According to G0W0@ωB97X-D3(BJ)//ωB97X-D3(BJ), gaseous GeH(NH2)2 (name: diamidohydridogermanium) (remark: not checked against measurements) has an electron binding energy of occupied level 13, numbered downward from the highest with degenerate levels taken together of 26.7 eV.

At the G0W0@ωB97X-D3(BJ)//ωB97X-D3(BJ) level, gaseous Co(CO)2(NO)(NCMe) (name: (acetonitrile)dicarbonyl(nitrosyl)cobalt) (remark: not checked against measurements; spin-contaminated) shows an electron binding energy of occupied level 13, numbered downward from the highest with degenerate levels taken together of 15.5 eV, an electron binding energy of occupied level 14, numbered downward from the highest with degenerate levels taken together of 15.5 eV, an electron binding energy of occupied level 15, numbered downward from the highest with degenerate levels taken together of 15.5 eV, an electron binding energy of occupied level 16, numbered downward from the highest with degenerate levels taken together of 15.7 eV, an electron binding energy of occupied level 17, numbered downward from the highest with degenerate levels taken together of 16.2 eV and an electron binding energy of occupied level 18, numbered downward from the highest with degenerate levels taken together of 16.5 eV.

At the G0W0@ωB97X-D3(BJ)//ωB97X-D3(BJ) level, gaseous Ta(SiMe3)F4 (name: tetrafluoro(trimethylsilyl)tantalum) (remark: not checked against measurements) shows an electron binding energy of occupied level 13, numbered downward from the highest with degenerate levels taken together of 15.5 eV, an electron binding energy of occupied level 14, numbered downward from the highest with degenerate levels taken together of 16.0 eV, an electron binding energy of occupied level 15, numbered downward from the highest with degenerate levels taken together of 16.2 eV, an electron binding energy of occupied level 16, numbered downward from the highest with degenerate levels taken together of 16.2 eV, an electron binding energy of occupied level 17, numbered downward from the highest with degenerate levels taken together of 16.8 eV and an electron binding energy of occupied level 18, numbered downward from the highest with degenerate levels taken together of 17.0 eV.

According to G0W0@ωB97X-D3(BJ)//ωB97X-D3(BJ), gaseous Ti(NMe2)3 (name: tris(dimethylamido)titanium) (remark: not checked against measurements) has an electron binding energy of occupied level 13, numbered downward from the highest with degenerate levels taken together of 22.6 eV and an electron binding energy of occupied level 14, numbered downward from the highest with degenerate levels taken together of 26.8 eV.